| Crystal | Case | Functional | Shortest bond from the adsorbed Sb to the surface's As [Å] | Shortest bond from the adsorbed Sb to the surface's Al [Å] |
|---|---|---|---|---|
| clean AlAs(110) | reaction Sb2(g) → Sb2* (adsorption of a growth species), 1.36 nm² cell | r2SCAN+rVV10 | 2.77 | 2.66 |